PBEsol+U gives NiAs-type manganese monotelluride a highest LO frequency of the IR-active modes of 187 cm^-1.